{"compound": "BiSbTe2Se", "space_group": "R3m, rhombohedral", "system": "two-dimensional structure, 3-layer slab", "method": "HSE06@PBE", "remark": "doubtful", "EA [eV]": 5.14}